compound  symmetry  case  functional  result  measured
KNaAl₂Ge₂  P4mm, No. 99  -  optB86b-vdW  formation energy -0.22 eV per atom  -
Mg₂Sc₂Mn  I4/mmm, No. 139  -  DFT (PBEsol)  density of states within about 0.2 eV of the Fermi level 0.826 states/eV per atom; spin polarisation near the Fermi level -44.88 %; shear modulus (Hill average) 31.00 GPa; Young's modulus (Hill average) 79.19 GPa; elastic constant C11 119.0 GPa; elastic constant C12 38.04 GPa  -
Pd₄Cu₃Sn₂  C2/m, No. 12  +1% biaxial strain in the (100) plane  BLYP  density of states within about 0.2 eV of the Fermi level 0.286 states/eV per atom  -
coesite (SiO2)  C2/c  -  hybrid DFT (HSE06)  lattice constant a 7.192 Å; lattice constant b 12.43 Å; lattice constant c 7.178 Å; density 2.870 g/cm³; mean distance to the nearest neighbour 1.611 Å; β of the conventional cell 119.9 °  a = 7.143, c = 12.36 Å (coesite, 296 K, monoclinic setting with gamma = 120 deg, X-ray diffraction, on the paper's own axes), density 2270 kg/m³, or 2.27 g/cm³ (α tridymite)
HfZr₂S₂Te₄  Cm, No. 8  +2.4% biaxial strain in the (001) plane  rev-vdW-DF2  volume 28.8 Å³ per atom  -
Ni7Sn3  C2/m  -  DFT (LDA)  calculated band gap 0.00 eV  -
TeO₂F₂  P4/mmm, No. 123  -  r2SCAN+D3(BJ)  reflectance at 589 nm 5.436 %; refractive index at 589 nm 1.608; extinction coefficient at 589 nm 0.000; refractive index at 193 nm 1.575; extinction coefficient at 193 nm 0.134  -
CsKInBi  R3m, No. 160  at 1 GPa  AK13  mean electron effective mass 0.59 electron masses  -